HSE06 on r2SCAN geometries gives a Ga atom (bonded to 4 O; 2.78 Å from the defect) at an O vacancy (charge 0; the missing O was bonded to 1 In and 1 Ga; nearest metals Ga at 1.6 Å, In at 1.7 Å, Ga at 2.8 Å, Zn at 3.0 Å and Ga at 3.7 Å) in amorphous In-Ga-Zn oxide (In:Ga:Zn = 1:4:1) (remark: such values missed their lab check; a learned potential made the glass) a ⁷¹Ga quadrupole coupling constant (C_Q) of -15.7 MHz.
ωB97M-V/SMD//B3LYP-D4 with 12 explicit outer waters plus a DLPNO-CCSD(T) correction found without them predicts that the aqueous equilibrium [Ge(OH)4] + C6H6O2 ⇌ [Ge(C6H4O2)(OH)2(H2O)] + H2O (ligand, in any protonation state: catecholate) (remark: not checked against measurements, and ωB97M-V/SMD's mean absolute error on binding constants is 1.8 log units) has a base-10 logarithm of the equilibrium constant at 25 °C of -0.8.
ωB97X-D3(BJ) predicts that gaseous GeBr⁺ (singlet, cation of: bromogermylidyne radical) has a net Hirshfeld charge on the Ge atom of 0.84 e and a net Hirshfeld charge on the Br atom of 0.16 e.
ωB97X-D3(BJ) predicts that the gas-phase silylation TS for AlCl3 + Si2H6 → Al(SiH3)Cl2 + SiH3Cl (on the singlet surface) has a d(Al–Cl) of the breaking bond of 2.27 Å, a Mayer bond order of the scissile aluminum–chlorine bond of 0.69, a length of the breaking Si–Si bond of 2.98 Å, a MBO of the breaking Si–Si bond of 0.21, an interatomic distance R(Al-Si) of the incipient bond of 2.43 Å and a Mayer bond order (MBO) of the Al–Si bond being formed of 0.78.
binary-encounter-Bethe (BEB) theory on Hartree-Fock orbitals with an ωB97M-V threshold gives gaseous BMe3(OH2) (name: aquatrimethylboron) (remark: not checked against measurements) a total electron-impact ionization cross section at the peak of 13.7 Å² and an electron impact energy at maximum σ_ion of 74 eV.
r2SCAN on r2SCAN+rVV10 geometries predicts that a freestanding anatase-phase (I41/amd) TiO2 nanosheet with (001) faces and 6 cation layers (2 added O per 57 Å² on each face, bound as peroxide, 2×2 supercell) (remark: not checked against measurements) has a surface energy (mean of both faces, relative to the crystal and free O2 at 0 K) of 1.23 J/m^2, a peroxide formation energy per added O, referenced to the clean slab and O2 (negative = exothermic) of 0.087 eV and a vacuum-level difference ΔE_vac between the two sides (absolute value) of 0.01 eV.
harmonic transition-state theory on optB88-vdW//rev-vdW-DF2 predicts that the MoO(OH)* + H* → MoO* + H2O* step on the (321) surface of Mo (remark: the same calculation in rev-vdW-DF2 missed its lab check on barriers; only an estimate, as no saddle converged) has a log10 of the site-normalized forward rate constant in s⁻¹ at unit coverages, 200 °C of -2.8, a log10 of the site-normalized forward rate constant in s⁻¹ at unit coverages, 300 °C of -0.1, a log10 of the site-normalized forward rate constant in s⁻¹ at unit coverages, 400 °C of 1.9 and a log10(k_rev/s⁻¹) at 300 °C, per site at unit coverages of 11.2.
rev-vdW-DF2//r2SCAN+rVV10 predicts that the reaction OH* + APTES → C9H22NO3Si* + H2O (APTES = (3-aminopropyl)triethoxysilane) on amorphous SiO2 surface with an OH density of 4.1 nm⁻² (slab cell with a surface area of 1.45 nm²) (remark: r2SCAN+rVV10 missed its lab check on barriers; a lower path may exist; one patch of a glass that a learned potential made; the slab has a lower form) has a transition-state energy relative to the adsorbed state of 1.64 eV and an apparent activation energy relative to the separated reactants of -0.03 eV.
transition-state theory on rev-vdW-DF2//r2SCAN+rVV10 predicts that tricarbonyl(trimethylenemethane)ruthenium adsorbed on a full inhibitor layer of HCOOH (bound by HCOOH + NH2* → CHO2* + NH3; 4.3 per nm²) on amorphous Si3N4 surface with 4.3 NH2 nm⁻² and 4.3 NH nm⁻² (in-plane cell area 1.16 nm², pressure of the gas 10 Pa) (remark: not checked against measurements; one patch of a glass that a learned potential made; the slab has a lower form; with estimated vibrations) has a log10 θ_eq of the intact molecule at 250 °C, neglecting reactions of -9.3.
r2SCAN+rVV10 predicts that a wurtzite AlN(0001) capacitor with short-circuited Ta(111) electrodes (8 cation layers thick, bcc Ta strained to match the film, abrupt interfaces, single domain) (remark: not checked against measurements; an electrode reconstructed) has an out-of-plane electric field in the film (negative when opposite to the polarization) of 0.6 MV/cm.
r²SCAN gives an O atom (bonded to 1 In, 1 Ga and 2 Zn; 3.40 Å from the defect) at an O vacancy (charge +2; the missing O was bonded to 1 Ga and 2 Zn; nearest metals Ga at 2.0 Å, Ga at 3.0 Å, Zn at 3.0 Å, Zn at 3.0 Å and Ga at 3.1 Å) in amorphous InGaZnO4 (cooled at 270 K/ps) (remark: such values missed their lab check; a learned potential made the glass; includes a lasting rearrangement of the glass; the sign means little, as η is near 1) an electric quadrupole coupling constant C_Q of the O-17 nucleus of 1.75 MHz and an asymmetry parameter of the nuclear quadrupole interaction of 0.91.
HSE06 on r2SCAN geometries predicts that an In atom (bonded to 5 O; 3.32 Å from the defect) at interstitial H (charge +1; as a hydroxyl; nearest metals In at 2.5 Å, In at 2.6 Å, In at 2.9 Å, In at 3.1 Å and In at 3.3 Å) in In2O3 in the amorphous state (remark: such values missed their lab check, which had only other elements; a learned potential made the glass; the structure isn't a minimum in HSE06) has a quadrupole coupling constant C_Q of ¹¹⁵In of -130 MHz.
LDA on r2SCAN geometries gives slip by [001] on (110) in CoAl (space group Pm-3m) (under 2% compressive biaxial strain in the plane) (remark: not checked against measurements) an unstable stacking fault energy γ_usf with relaxation only normal to the slip plane of 2067 mJ/m².
PBE0-D3(BJ) predicts that the gas-phase reaction SnBr4 + NH3 → SnBr3(NH2) + HBr has a magnitude of the imaginary vibrational frequency at the first-order saddle point of 267 1/cm, a breaking N-H bond length in the transition state of 1.357 Å, a breaking Sn-Br bond length in the transition state of 3.940 Å, a r‡(Br···H), forming of 1.628 Å and a r‡(Sn···N), forming of 2.065 Å.
rev-vdW-DF2 predicts that an ordered monolayer of the phosphonic acid C8H19O3P (R-PO(OH)2 → RPO3H* + ½ H2, R = octyl) on clean Ag(111) (remark: this kind of calculation missed its lab check) has a SAM packing density with the lowest energy per adsorbate (3.47 vs 3.97 vs 4.63) of 3.97 molecules/nm².
r²SCAN gives a B interstitial defect in monoclinic hafnium dioxide (charge +1, C1 symmetry, atom: the defect's B, with 2 O and 3 Hf as neighbours) a maximum eigenvalue of the atom's 3×3 on-site Hessian block (all other atoms frozen) of 34.1 eV/Å², a self-force constant along the middle principal axis with the rest of the lattice frozen of 29.0 eV/Å² and a minimum principal value of the onsite force-constant tensor Φ_ii (all other atoms clamped) of 9.53 eV/Å².
PBEsol on r2SCAN geometries predicts that silicon interstitial in amorphous MoN (relaxation started from the biggest holes in the network, averaged over sites) (remark: the same calculation in r2SCAN missed its lab check; a learned potential made the glass; some hops end in hardly any well; single hops understate the barrier to diffusion) has a minimum migration energy for one hop of 1.48 eV and a saddle-point energy of the lowest-barrier hop relative to bulk Si of 0.94 eV.
GGA-PBEsol gives the band of the bend of OH bonded to two Al (the highest in wavenumber of 4 such; one mode per cell) at the reacting site before the step O-H* + SiMe3Cl → O-SiMe3* + HCl on surface-hydroxylated α-Al2O3(0001) with bridge-bonded OH at an areal density of 15.3 nm⁻² (A_cell = 1.4 nm²) (remark: such values missed their lab check in r2SCAN+rVV10) a harmonic vibrational frequency of 960 1/cm.
r2SCAN with semicore states gives an O atom (bonded to 4 In at 2.17 to 2.24 Å) in a-InGaZnO (In:Ga:Zn = 2:1:1) (defect-free quenched configuration #3) (remark: such values missed their lab check; a learned potential made the glass) an electric quadrupole coupling constant C_Q of the O-17 nucleus of 2.42 MHz.
r2SCAN+rVV10 predicts that the reaction Ge2H6(g) → GeH3* + GeH3* (dissociative adsorption; GeH3 goes to the Ge atom and GeH3 to the Si atom) at neighbouring atoms of two dimers in one row (bare Si and bare Ge) on otherwise hydrogen-covered silicon (001)-(2×1) surface (lateral cell area of 2.36 nm²) (remark: not checked against measurements) has a pre-reaction adsorption energy, negative when bound of -0.55 eV and an overall reaction energy, from the separated reactants to the product of -2.57 eV.
B2GP-PLYP-D3(BJ)//ωB97X-D3(BJ) gives the gas-phase dissociative ionization e⁻ + TaO(OMe)3 → Ta(OMe)3 + O⁺ + 2 e⁻ (remark: not checked against measurements) a thermodynamic energy threshold E_thr at 0 K of 21.63 eV.
LAK + Boltzmann transport with a constant mean free path predicts that Pd5ZnP (space group P4/mmm, #123) (at the r2SCAN equilibrium geometry) (remark: the same calculation in r2SCAN missed its lab check) has an apparent carrier concentration from the magnitude of the mean Hall coefficient at 295 K of 2.71 ×10²² cm⁻³ and a Hall mobility per nm of mean free path at 295 K of 1.51 cm² V⁻¹ s⁻¹.
rev-vdW-DF2 predicts that one hafnium atom on an unsupported 1H-phase NbS2 monolayer with one sulfur vacancy on the upper side (remark: the same calculation in r2SCAN+rVV10 missed its lab check; a site away from the opening is lower) has a binding energy at the most stable site, relative to the free atom (positive = bound) of 6.97 eV, an adsorption energy at the most stable site relative to bulk Hf, negative if more stable than the bulk of -0.49 eV and a ΔE_min (ref. adatom on pristine sheet) of 0.76 eV.
r2SCAN+rVV10 predicts that a surface Co atom (bonded to 7 Si, and to Cl of the adsorbate; 0.5 Å below the adsorbate-free surface's top heavy atom) beside reacted Si2Cl6 (split into Cl5Si2 (on Co) and Cl (on Co and Si)) on bare CoSi2(111), ending in a Si-Co-Si trilayer (coverage 0.91 per nm²) (remark: other products may be lower) has a smallest bonded Co–Si distance of 2.30 Å, a maximum bond distance r_max(Co–Si) of 2.37 Å and a distance from surface Co to the bonded Cl atom of the adsorbate of 2.35 Å.
RPBE on rescaled rev-vdW-DF2 geometries predicts that Ru in place of one Al atom in the top plane of the Al-terminated γ-TiAl(110) surface (indices of the four-atom cell) (remark: the same calculation in rev-vdW-DF2 missed its lab check on pure metals) has a substitution energy of Ru for Al relative to bulk Ru and bulk Al of 0.17 eV and a segregation energy relative to the equivalent site 5.5 Å below the surface (negative if this site is favored) of 0.36 eV.
r2SCAN+rVV10//rev-vdW-DF2 gives the reaction Al(CH3CH(CH2)CH3)(iPr-amd)* → Al(CH3CH(CH2)CH3)* + iPr-amd* on Al/Ni-terminated NiAl(110) (iPr-amd: N,N'-diisopropylacetamidinate) (remark: the same calculation in rev-vdW-DF2 missed its lab check; the saddle has no imaginary mode on a rigid slab; DFT didn't follow the whole path) an intrinsic activation energy of the surface step, from the adsorbed reactant of 0.90 eV.
TASK on r2SCAN geometries gives Ti-doped In2O3 (Ia-3, 9.5×10²⁰ cm⁻³, 3.12% of In sites substituted) (neutral impurity under periodic boundary conditions, site surrounded by 6 O, site-symmetry group 2, cell held at the undoped r2SCAN lattice, without spin-orbit coupling) (remark: the same calculation in HSE06 missed its lab check; another form is close in energy, and other methods may prefer it) a computed energy gap change due to doping, between the band edges of host character of 0.035 eV.
B2GP-PLYP-D3(BJ)//ωB97X-D3(BJ) gives the gas-phase ion-pair formation e⁻ + SiH(OMe)3 → SiH(OMe)2⁺ + OCH3⁻ + e⁻ (remark: not checked against measurements) a thermodynamic energy threshold E_thr at 0 K of 9.95 eV.
GGA-PBEsol predicts that the Al atom adsorbed on Al/Zr-terminated Zr4Al3(10-11) (P6/mmm phase) (topmost atoms moved to the most favorable positions found, as-cut periodicity retained) (remark: the same calculation in r2SCAN missed its lab check on pure metals' adatoms) has a barrier height for migration along the [010] direction of 0.22 eV, a diffusion activation energy Q = E_f + E_m along [010], stoichiometric crystal at 300 °C of 1.20 eV, a barrier height for migration crosswise to [010] of 1.07 eV and an E_f + E_m, diffusion ⊥ [010], stoichiometric, 300 °C of 2.06 eV.
r2SCAN+rVV10 with PBEsol's Born charges and ε∞ gives a rutile-type TiO2–ZrO2 superlattice with (100) interfaces (5 and 1 cation planes in turn, stress-free, space group P2, the ideal rutile cell's axes, single domain at 0 K and fixed strain) (remark: this method missed its lab check; the rutile cell can't hold a distortion that may lower it; functionals disagree on how polar it is; the cell is polar, so this may be a frozen ferroelectric's response; undoped rutile TiO2 comes out much too soft) an average static permittivity ⟨ε_s⟩ of 195, an out-of-plane static dielectric constant of 117, a static dielectric tensor component ε_aa of 117, a static κ along the b axis of 148 and a static k value in the c direction of 318.
LDA predicts that wurtzite AlN doped with 33.3% Gd on the cation sites (Al32Gd16N48 SQS (one configuration), (0001) film strained biaxially by +2%, homogeneous +P to -P or reverse switching through the layered hexagonal structure) has a P_s = ΔP/2 along the c axis of 97.2 μC/cm2.
transition-state theory on optB88-vdW//r2SCAN+rVV10 predicts that tetrakis(ethylmethylamido)hafnium adsorbed on a full inhibitor layer of 3-hexyne (bound by hexyne → C6H9* + ½ H2; 3.2 per nm²), less one molecule per cell, on clean Ru(0001) (in-plane cell area 1.57 nm², pressure of the gas 10 Pa) (remark: not checked against measurements; with estimated vibrations) has a log10 θ_eq of the intact molecule at 250 °C, neglecting reactions of -8.5.